First-principles data

TASK run on O vacancy near the interface of SiO₂ on Si₀.₇₅Ge₀.₂₅(110) strained to Si, at a depth of 5.5 Å in amorphous SiO₂ from interface 2, 2-fold coordinated by Si (remark: one site in one model; one charge is only metastable; the same calculation in HSE06 missed its lab check) finished: transition level above valence band of Si0.75Ge0.25 (+1/0) = -2.08 eV